Computed values

Task: estimate the MACE-MPA-0 (machine-learned potential) result for VScSi4(110) (space group F222, no. 22) (6.3-Å-thick slab).
Answer: surface formation energy 1.73 J m-2

Task: estimate the DFT (PBE) result for CoFeTi2 (space group P4/mmm, no. 123).
Answer: electronic DOS in a window of about ±0.4 eV centered on the Fermi energy 0.722 states/eV per atom, electron spin polarization in an energy window around E_F 33.04 % and max. atomic spin moment m_s 0.770 μ_B

Q: What does r2SCAN+D3(BJ) give for Si_P in TiPBr (space group P3m1, no. 156) (1 in every 9 substituted)?
A: The length of lattice vector a is 3.523 Å, the unit-cell parameter c is 6.070 Å, the average distance from the dopant site to its 3 nearest neighbors is 2.528 Å and the volume change per atom is -0.445 %.

Task: estimate the r2SCAN+SOC result for neutral Sc_Ga in Al3Ga2ScN6 (space group C2/m, no. 12) (36-atom simulation cell, with respect to the elemental phases) (remark: doubtful: it includes the strain energy of another functional's geometry).
Answer: E_f -3.86 eV

Q: What does DFT (PBEsol) give for magnesium metagermanate(100) (space group C2/m, no. 12) (18.5-Å-thick slab)?
A: The CBM depth below vacuum is 5.14 eV.

Task: estimate the AM05 result for TaAg2SbO6 (space group R-3, no. 148).
Answer: hole effective mass m_h* harmonically averaged over directions 2.018 mₑ, G_VRH 70.24 GPa, isotropic Young's modulus in the Voigt–Reuss–Hill (VRH) scheme 186.3 GPa, frequency of the highest optical mode at Γ in the computed cell 819.4 cm-1, ν_H 0.327 and longitudinal wave velocity of the polycrystalline aggregate 5.684 km s⁻¹

Task: estimate the DFT (PBE) result for AlZn2Mn3(110) (space group P4/mmm, no. 123) (5.8-Å-thick slab).
Answer: electronic DOS in a window of about ±0.2 eV centered on the Fermi energy 0.744 states/eV per atom, electron spin polarization in an energy window around E_F -30.69 % and max. atomic spin moment m_s 3.509 μ_B

Q: What does HSE06+D3(BJ) give for Bi_S (next to 4 Zn) in Zn3HgS4 (space group P-4m2, no. 115) (ε_biaxial = +1.2%, strain plane (001) in the ordered-cell basis, doping level 1/16) (remark: doubtful)?
A: The total spin moment per cell is 1 μ_B.

Q: What does mBJ give for CdZnC2O6 (space group R-3, no. 148)?
A: The average electron effective mass is 0.81 mₑ.

Q: What does DFT (PBEsol) give for the (001) surface of rock-salt NbC (space group Fm-3m) (8.9 Å film)?
A: The surface formation energy is 1.68 J m-2.
Measurements on NbC (Fm-3m) find a mean surface energy of 2.35 J/m².

Task: estimate the DFT (PBEsol) result for neutral V_As in Mg2RbAsSe (space group I-4m2, no. 119) (biaxially strained by -1% in the (001) plane (ordered-cell indices), supercell of 25 atoms).
Answer: mean radial shift ⟨Δr⟩ of the defect's first neighbours (negative if inward) 0.204 Å and maximum host-atom displacement 0.832 Å

Task: estimate the DFT (PBE) result for a neutral Ge vacancy in GeSi3C3Sn (space group P3m1) (32-atom cell, from the pure elements) (remark: doubtful: it includes the strain energy of another functional's geometry).
Answer: E_f -2.17 eV

Q: What does PW91 give for the (0001) surface of hcp Co (space group P63/mmc) (10.1 Å film)?
A: The electronic DOS in a window of about ±0.2 eV centered on the Fermi energy is 1.001 states/eV per atom, the electron spin polarization in an energy window around E_F is -68.38 % and the max. atomic spin moment m_s is 1.664 μ_B.

Task: estimate the DFT (PBEsol) result for ScZr2CN2 (space group P3m1).
Answer: electronic DOS in a window of about ±0.4 eV centered on the Fermi energy 0.201 states/eV per atom

Q: What does PBE+D3(BJ) give for an atomically thin sheet of silver(I) nitrite (space group Imm2, no. 44) (5 ML)?
A: The mean nearest-neighbour distance is 1.479 Å, the thickness d from the bottommost to the topmost atom is 16.42 Å and the mean interlayer distance is 3.510 Å.

Q: What does DFT-LDA give for neutral V_Na in TiNaKO3 (space group C2/c, no. 15) (supercell of 36 atoms)?
A: The computed maximum gap around the Fermi energy is 3.588 eV and the computed energy gap between occupied and unoccupied states is 0.000 eV.